GGA-PBE gives a (111) film of LuGa3 (about 10 Å thick) (remark: doubtful) a mean density of states in a window of roughly ±0.2 eV centred on EF of 0.445 states/eV per atom. HSE06@PBE gives a (100)-oriented K2NiF4-type Ba2ZrS4 surface (thickness t = 7.4 Å) a theoretical VBM–CBM gap of 2.02 eV. GGA-PBEsol gives the (11-20) surface of ZrSiC2 (P63mc) (8.4 Å film) a CBM depth below vacuum of 3.10 eV. LDA predicts that the Ti_V defect in rock-salt vanadium(IV) carbide (Fm-3m, No. 225) (6.25% Ti doping) has a unit-cell parameter a of 4.098 Å, an average distance from the dopant site to its 6 nearest neighbors of 2.072 Å and a relative variation of the volume per atom of 0.738 %. WC predicts that a (100)-oriented tetragonal ZrCuSiAs surface (P4/nmm, No. 129) (thickness t = 7.3 Å) has a mean density of states in a window of roughly ±0.2 eV centred on EF of 0.520 states/eV per atom. MACE-MPA-0 (machine-learned potential) predicts that the V_In⁰ defect in rhombohedral InGa2AlO6 (R3, No. 146) (40-atom supercell, referenced to the pure elements) has an E_f of 7.35 eV. GGA-PBEsol predicts that the (110) surface of chalcopyrite AgInSe2 (I-42d) (4.3 Å film) has a γ_surf of 0.30 J/m2. GGA-PBE predicts that a (010)-oriented orthorhombic IrMoO5 surface (Amm2, No. 38) (thickness t = 3.9 Å) has a mean density of states in a window of roughly ±0.2 eV centred on EF of 0.254 states/eV per atom. HSE predicts that the H_F defect in tetragonal CaCrF4 (I4/mcm, No. 140) (on 1 of 16 sublattice sites) has a theoretical largest Eg near the Fermi energy of 4.575 eV, a theoretical energy gap between occupied and unoccupied states of 4.575 eV, a total spin moment ms of the cell of 16 μB and a highest spin magnetic moment among all atomic sites of 3.738 μB. SevenNet-l3i5 (machine-learned potential) gives the (110) surface of Ni2Cu3 (I4/mmm) (7.0 Å film) a γ_surf of 1.74 J/m2. GGA-PBE predicts that a (100)-oriented orthorhombic NbMo surface (Cmmm, No. 65) (thickness t = 9.7 Å) has an average nearest-neighbor distance of 2.706 Å, a distance between the top and bottom atomic planes of the slab of 7.995 Å and a smallest interatomic separation of 2.641 Å. GGA-PBEsol predicts that a neutral S vacancy in TaSnS2 (P63/mmc) (32-atom cell) has an average outward breathing displacement of the defect's nearest neighbours of -0.088 Å and a largest displacement magnitude among host-lattice atoms of 0.093 Å. GGA-PBEsol predicts that a (101) slab of tetragonal Co2B (dicobalt boride) (I4/mcm, No. 140) (thickness t = 4.8 Å) has a γ_surf of 3.13 J/m2. rSCAN predicts that a (11-20)-oriented trigonal ordered AlAs0.5P0.5 surface (P3m1, No. 156) (thickness t = 7.8 Å) has a valence band maximum below the vacuum level of 5.97 eV. GGA-PBE predicts that the (001) surface of NaSb (P21/c) (5.6 Å film) has a theoretical VBM–CBM gap of 1.18 eV. Experiment gives bulk NaSb (P21/c) a band gap of 0.82 eV. PBE+D3(BJ) gives a (11-20)-oriented CuPt-ordered In0.5Ga0.5P surface (R3m, No. 160) (thickness t = 4.0 Å) a CBM depth below vacuum of 3.51 eV. GGA-PBEsol predicts that a (010)-oriented monoclinic Al6As3SbP2 surface (Cm, No. 8) (thickness t = 12.1 Å) has a γ_surf of 0.90 J/m2. r²SCAN predicts that the Au_Pt defect in C15 CaPt2 (6.25% Au doping) has a mean density of states in a window of roughly ±0.4 eV centred on EF of 0.561 states/eV per atom. SCAN predicts that the (0001) surface of hexagonal diamond Si (P63/mmc) (12.7 Å film, hydrogen-capped) has a CBM depth below vacuum of 3.77 eV. GGA-PBE gives the (100) surface of Ga2AlPAs2 (I-4m2) (4.0 Å film) (remark: doubtful: it includes the strain energy of another functional's geometry) a γ_surf of 0.56 J/m2. GGA-PBEsol gives cubic Ta3Pb (Pm-3n, No. 223) an E_f of 0.24 eV atom⁻¹. GGA-PBE gives chalcopyrite cadmium germanium diarsenide a V/N of 26.3 Å3/atom. LDA predicts that trigonal ordered PtSe0.25S1.75 (P3m1, No. 156) (remark: doubtful: it includes the strain energy of another functional's geometry) has an E_f of -0.53 eV atom⁻¹. rev-vdW-DF2 predicts that the V_S⁰ defect (site 1 of 4) in rhombohedral GeSb2S4 (R3m, No. 160) (28-atom host supercell) has an average outward breathing displacement of the defect's nearest neighbours of 0.101 Å and a largest displacement magnitude among host-lattice atoms of 0.878 Å.